DFT results

Compound, System, Theory, Remark, Initial-state O 1s binding-energy shift (relative to its element's mean in the defect-free film) [eV], Initial-state O 1s binding-energy shift (relative to the same atom without the defect) [eV]
amorphous InGaO_x (In/Ga = 3/1), "O atom (bonded to 4 In; 3.23 Å from the defect) at interstitial H (charge +1; as a hydroxyl; nearest metals Ga at 2.4 Å, In at 2.5 Å, Ga at 2.5 Å, In at 2.6 Å and In at 3.3 Å)", r2SCAN, "not checked against measurements; a learned potential made the glass; without the cell's charged background, about 0.2 eV higher per unit of positive charge; with the core hole its sign may differ", -0.09, 0.00
a-InGaZnO (In:Ga:Zn = 4:2:3), "O atom (bonded to 2 In and 1 Ga; 2.87 Å from the defect) at an O vacancy (charge +2; the missing O was bonded to 2 In and 2 Zn; nearest metals In at 2.2 Å, Zn at 2.3 Å, Zn at 2.4 Å, In at 2.5 Å and In at 3.4 Å)", r2SCAN, "not checked against measurements; a learned potential made the glass; without the cell's charged background, about 0.2 eV higher per unit of positive charge; with the core hole its sign may differ", 0.62, 0.33
amorphous InGaZnO4, "O atom (bonded to 4 In; 3.07 Å from the defect) at an O vacancy (charge 0; the missing O was bonded to 1 In, 1 Ga and 2 Zn; nearest metals In at 1.7 Å, Ga at 1.7 Å, Zn at 2.4 Å, Zn at 2.8 Å and In at 3.6 Å)", r2SCAN, not checked against measurements; a learned potential made the glass; with the core hole its sign may differ, 0.14, -0.28
a-InGaZnO (In:Ga:Zn = 1:2:1), "O atom (of a hydroxyl; neighbours Ga at 1.90 Å (which has 4 O), Ga at 1.97 Å (5 O); H at 0.971 Å; 0.97 Å from the defect) at interstitial H (charge +1; as a hydroxyl; nearest metals Ga at 2.4 Å, Ga at 2.4 Å, Zn at 2.4 Å, Ga at 2.7 Å and Zn at 2.8 Å)", r2SCAN, "not checked against measurements; a learned potential made the glass; without the cell's charged background, about 0.2 eV higher per unit of positive charge; with the core hole its sign may differ", 1.26, 1.40
amorphous InZnO_x (In/Zn = 2/1), "O atom (bonded to 3 In; 1.89 Å from the defect) at an O vacancy (charge +2; the missing O was bonded to 4 In; nearest metals In at 2.0 Å, In at 2.1 Å, In at 2.3 Å, In at 2.6 Å and In at 3.4 Å)", r2SCAN, "not checked against measurements; a learned potential made the glass; without the cell's charged background, about 0.2 eV higher per unit of positive charge; with the core hole its sign may differ", 0.25, 0.45
a-InGaZnO (In:Ga:Zn = 2:1:2), "O atom (neighbours In at 2.09 Å (which has 5 O), In at 2.12 Å (4 O), In at 2.23 Å (6 O), In at 2.47 Å (7 O); 2.52 Å from the defect) at an O vacancy (charge 0; the missing O was bonded to 3 In; nearest metals In at 1.8 Å, In at 1.9 Å, In at 2.5 Å, In at 3.2 Å and Zn at 3.5 Å)", r2SCAN, not checked against measurements; a learned potential made the glass; with the core hole its sign may differ, 0.53, 0.35
amorphous InZnO_x (In/Zn = 1/1), "O atom (bonded to 2 In and 2 Zn; 3.19 Å from the defect) at an O vacancy (charge 0; the missing O was bonded to 2 In and 3 Zn; nearest metals Zn at 1.7 Å, In at 2.0 Å, Zn at 2.2 Å, Zn at 2.6 Å and In at 2.6 Å)", r2SCAN, not checked against measurements; a learned potential made the glass; with the core hole its sign may differ, -0.02, 0.26
a-InGaZnO (In:Ga:Zn = 4:1:1), "O atom (bonded to 4 In; 2.71 Å from the defect) at an O vacancy (charge +2; the missing O was bonded to 3 In and 1 Ga; nearest metals In at 2.2 Å, In at 2.3 Å, In at 2.4 Å, Ga at 2.4 Å and In at 3.1 Å)", r2SCAN, "not checked against measurements; a learned potential made the glass; without the cell's charged background, about 0.2 eV higher per unit of positive charge; with the core hole its sign may differ", 0.92, 0.81
amorphous In-Ga-Zn oxide (In:Ga:Zn = 10:1:1), "O atom (bonded to 4 In; 3.07 Å from the defect) at interstitial H (charge -1; as H on metal; nearest metals In at 1.8 Å, In at 2.1 Å, In at 2.9 Å, In at 2.9 Å and In at 3.2 Å)", r2SCAN, "not checked against measurements; a learned potential made the glass; usually not the lowest form at this charge; without the cell's charged background, about 0.2 eV higher per unit of positive charge; with the core hole its sign may differ", 0.30, 0.43
a-InGaZnO (In:Ga:Zn = 3:1:1), "O atom (bonded to 2 In, 1 Ga and 1 Zn; 3.16 Å from the defect) at interstitial H (charge +1; as a hydroxyl; nearest metals Zn at 2.4 Å, In at 2.6 Å, Ga at 2.7 Å, In at 3.1 Å and In at 3.1 Å)", r2SCAN, "not checked against measurements; a learned potential made the glass; without the cell's charged background, about 0.2 eV higher per unit of positive charge; with the core hole its sign may differ", 0.01, 0.10
amorphous In-Ga-Zn oxide (In:Ga:Zn = 2:1:1), "O atom (bonded to 3 In and 1 Zn; to 3 In and 1 Ga without the defect; 2.46 Å from the defect) at interstitial H (charge -1; as H on metal; nearest metals Ga at 1.5 Å, In at 2.3 Å, In at 2.9 Å, In at 3.1 Å and In at 3.3 Å)", r2SCAN, "not checked against measurements; a learned potential made the glass; usually not the lowest form at this charge; includes a lasting rearrangement of the glass; without the cell's charged background, about 0.2 eV higher per unit of positive charge; with the core hole its sign may differ", 0.23, 0.03
amorphous InGaO_x (In/Ga = 1/5), "O atom (bonded to 3 Ga; 3.69 Å from the defect) at interstitial H (charge -1; as H on metal; nearest metals Ga at 1.5 Å, Ga at 2.8 Å, Ga at 3.1 Å, Ga at 3.3 Å and In at 3.4 Å)", r2SCAN, "not checked against measurements; a learned potential made the glass; usually not the lowest form at this charge; without the cell's charged background, about 0.2 eV higher per unit of positive charge; with the core hole its sign may differ", 0.00, 0.04
amorphous GaZnO_x (Ga/Zn = 1/1), "O atom (bonded to 2 Ga and 1 Zn; 2.32 Å from the defect) at an O vacancy (charge +2; the missing O was bonded to 2 Ga and 1 Zn; nearest metals Ga at 1.9 Å, Ga at 2.0 Å, Zn at 2.2 Å, Zn at 3.1 Å and Ga at 3.2 Å)", r2SCAN, "not checked against measurements; a learned potential made the glass; without the cell's charged background, about 0.2 eV higher per unit of positive charge; with the core hole its sign may differ", 0.18, 0.18
a-InGaZnO (In:Ga:Zn = 2:2:1), "O atom (bonded to 2 In, 1 Ga and 1 Zn; 3.99 Å from the defect) at interstitial H (charge -1; as H on metal; nearest metals Zn at 1.9 Å, In at 1.9 Å, In at 2.1 Å, In at 3.2 Å and In at 3.3 Å)", r2SCAN, "not checked against measurements; a learned potential made the glass; usually not the lowest form at this charge; without the cell's charged background, about 0.2 eV higher per unit of positive charge; with the core hole its sign may differ", -0.21, -0.09
a-InGaZnO (In:Ga:Zn = 1:4:1), "O atom (bonded to 2 Ga and 1 Zn; 2.92 Å from the defect) at an O vacancy (charge 0; the missing O was bonded to 1 In and 2 Ga; nearest metals Ga at 1.3 Å, Ga at 1.7 Å, In at 2.5 Å, Ga at 3.1 Å and Ga at 3.4 Å)", r2SCAN, not checked against measurements; a learned potential made the glass; with the core hole its sign may differ, 0.29, 0.06
amorphous In-Ga-Zn oxide (In:Ga:Zn = 5:1:3), "O atom (bonded to 3 In and 1 Zn; 3.63 Å from the defect) at an O vacancy (charge 0; the missing O was bonded to 2 In and 2 Zn; nearest metals Zn at 1.7 Å, Zn at 1.8 Å, In at 2.4 Å, In at 2.7 Å and Zn at 2.7 Å)", r2SCAN, not checked against measurements; a learned potential made the glass; with the core hole its sign may differ, 0.45, 0.03